DFT-r2SCAN predicts that the 121Sb Mössbauer spectrum of Ba5Ga2Sb in I4/mcm has an isomer shift against InSb (Sb) of 1.12 mm/s, a quadrupole coupling (Sb) of -2.46 mm/s, a field gradient Vzz (Sb) of 5.60 ×10²¹ V/m² and a field gradient's asymmetry (Sb) of 0.00.
r2SCAN+rVV10 gives the 121Sb Mössbauer resonance in BaLaAg2Sb2 in P-3m1 an isomer shift against InSb (Sb) of 1.55 mm/s, a quadrupole coupling (Sb) of 5.20 mm/s, a field gradient Vzz (Sb) of -11.9 ×10²¹ V/m² and a field gradient's asymmetry (Sb) of 0.00.
DFT-r2SCAN predicts that the 121Sb Mössbauer resonance in HfSb in P213 has an isomer shift against InSb (Sb) of 1.15 mm/s, a quadrupole coupling (Sb) of 2.21 mm/s, a field gradient Vzz (Sb) of -5.04 ×10²¹ V/m² and a field gradient's asymmetry (Sb) of 0.00.
DFT-r2SCAN gives the 121Sb Mössbauer resonance in titanium diantimonide in I4/mcm an isomer shift against InSb (Sb) of -0.44 mm/s, a quadrupole coupling (Sb) of 8.49 mm/s, a field gradient Vzz (Sb) of -19.4 ×10²¹ V/m² and a field gradient's asymmetry (Sb) of 0.37.
DFT-r2SCAN gives the 121Sb Mössbauer resonance in YRh2Sb in P21/m an isomer shift against InSb (Sb) of 2.48 mm/s, a quadrupole coupling (Sb) of -4.10 mm/s, a field gradient Vzz (Sb) of 9.34 ×10²¹ V/m² and a field gradient's asymmetry (Sb) of 0.02.
DFT-r2SCAN gives the 121Sb Mössbauer resonance in Na2ScSbS4 in Imma an isomer shift against InSb (Sb) of -8.85 mm/s, a quadrupole coupling (Sb) of 0.93 mm/s, a field gradient Vzz (Sb) of -2.13 ×10²¹ V/m² and a field gradient's asymmetry (Sb) of 0.21.
r2SCAN+rVV10 gives the 121Sb Mössbauer resonance in K3GaSb2 in Ibam an isomer shift against InSb (Sb) of 0.57 mm/s, a quadrupole coupling (Sb) of 10.60 mm/s, a field gradient Vzz (Sb) of -24.2 ×10²¹ V/m² and a field gradient's asymmetry (Sb) of 0.43.
DFT-r2SCAN predicts that the 121Sb Mössbauer resonance in Ni5Sb in Cmme has an isomer shift against InSb (Sb) of 3.47 mm/s, a quadrupole coupling (Sb) of -1.47 mm/s, a field gradient Vzz (Sb) of 3.35 ×10²¹ V/m² and a field gradient's asymmetry (Sb) of 0.31.
r2SCAN+rVV10 gives the 121Sb Mössbauer resonance in Ba2Ca2BiSbO in I4mm an isomer shift against InSb (Sb) of 1.55 mm/s, a quadrupole coupling (Sb) of -1.15 mm/s, a field gradient Vzz (Sb) of 2.62 ×10²¹ V/m² and a field gradient's asymmetry (Sb) of 0.00.
r2SCAN+rVV10 gives the 121Sb Mössbauer resonance in Ba2Sr3Sb3 in P63/mcm an isomer shift against InSb (Sb) of 1.16 mm/s, a quadrupole coupling (Sb) of 2.66 mm/s, a field gradient Vzz (Sb) of 6.07 ×10²¹ V/m² and a field gradient's asymmetry (Sb) of 0.99.
r2SCAN+rVV10 gives the 121Sb Mössbauer resonance in FeSb(PO4)2 in P21/m an isomer shift against InSb (Sb) of -6.53 mm/s, a quadrupole coupling (Sb) of 14.60 mm/s, a field gradient Vzz (Sb) of -33.3 ×10²¹ V/m² and a field gradient's asymmetry (Sb) of 0.27.
DFT-r2SCAN predicts that the 121Sb Mössbauer resonance in Zr4BiSb in I4mm has an isomer shift against InSb (Sb) of 2.44 mm/s, a quadrupole coupling (Sb) of 1.31 mm/s, a field gradient Vzz (Sb) of -3.00 ×10²¹ V/m² and a field gradient's asymmetry (Sb) of 0.00.
r2SCAN+rVV10 predicts that the 121Sb Mössbauer resonance in Ba2Pd6BiSb in C2/m has an isomer shift against InSb (Sb) of 2.33 mm/s, a quadrupole coupling (Sb) of -4.74 mm/s, a field gradient Vzz (Sb) of 10.8 ×10²¹ V/m² and a field gradient's asymmetry (Sb) of 0.01.
DFT-r2SCAN gives the 121Sb Mössbauer resonance in La4SiSb in C2/c an isomer shift against InSb (Sb) of 1.28 mm/s, a quadrupole coupling (Sb) of -2.74 mm/s, a field gradient Vzz (Sb) of 6.24 ×10²¹ V/m² and a field gradient's asymmetry (Sb) of 0.40.
DFT-r2SCAN predicts that the 121Sb Mössbauer spectrum of MgRhSb in F-43m has an isomer shift against InSb (Sb) of 1.72 mm/s and a quadrupole coupling (Sb) of 0.00 mm/s.
r2SCAN+rVV10 predicts that the 121Sb Mössbauer resonance in CsSbSe2 in P21/c has an isomer shift against InSb (Sb) of -4.29 mm/s, a quadrupole coupling (Sb) of 9.98 mm/s, a field gradient Vzz (Sb) of -22.8 ×10²¹ V/m² and a field gradient's asymmetry (Sb) of 0.73.
r2SCAN+rVV10 predicts that the 121Sb Mössbauer resonance in VSbS4 in C2/m has an isomer shift against InSb (Sb) of 0.52 mm/s, a quadrupole coupling (Sb) of 1.48 mm/s, a field gradient Vzz (Sb) of -3.37 ×10²¹ V/m² and a field gradient's asymmetry (Sb) of 0.61.
DFT-r2SCAN gives the 121Sb Mössbauer resonance in YSbO4 in C2/c an isomer shift against InSb (Sb) of 7.46 mm/s, a quadrupole coupling (Sb) of 3.90 mm/s, a field gradient Vzz (Sb) of -8.90 ×10²¹ V/m² and a field gradient's asymmetry (Sb) of 0.60.
DFT-r2SCAN gives the 121Sb Mössbauer resonance in BaRh5Sb2 in Immm an isomer shift against InSb (Sb) of 2.12 mm/s, a quadrupole coupling (Sb) of -5.32 mm/s, a field gradient Vzz (Sb) of 12.1 ×10²¹ V/m² and a field gradient's asymmetry (Sb) of 0.11.
DFT-r2SCAN gives the 121Sb Mössbauer resonance in ordered ScSb0.5P0.5 in R-3m an isomer shift against InSb (Sb) of 1.09 mm/s, a quadrupole coupling (Sb) of 1.81 mm/s, a field gradient Vzz (Sb) of -4.14 ×10²¹ V/m² and a field gradient's asymmetry (Sb) of 0.00.
DFT-r2SCAN gives the 121Sb Mössbauer resonance in LaRh5Sb2 in Immm an isomer shift against InSb (Sb) of 2.32 mm/s, a quadrupole coupling (Sb) of -5.31 mm/s, a field gradient Vzz (Sb) of 12.1 ×10²¹ V/m² and a field gradient's asymmetry (Sb) of 0.27.
DFT-r2SCAN gives the 121Sb Mössbauer resonance in Cu3SbSe4 in I-42m an isomer shift against InSb (Sb) of -2.56 mm/s, a quadrupole coupling (Sb) of -0.19 mm/s, a field gradient Vzz (Sb) of 0.44 ×10²¹ V/m² and a field gradient's asymmetry (Sb) of 0.00.
DFT-r2SCAN predicts that the 121Sb Mössbauer spectrum of Sc2SbN in P4/nmm has an isomer shift against InSb (Sb) of 1.12 mm/s, a quadrupole coupling (Sb) of -0.83 mm/s, a field gradient Vzz (Sb) of 1.90 ×10²¹ V/m² and a field gradient's asymmetry (Sb) of 0.00.
r2SCAN+rVV10 predicts that the 121Sb Mössbauer resonance in Sr2BiSb2 in Immm has an isomer shift against InSb (Sb) of -0.52 mm/s, a quadrupole coupling (Sb) of -14.45 mm/s, a field gradient Vzz (Sb) of 33.0 ×10²¹ V/m² and a field gradient's asymmetry (Sb) of 0.90.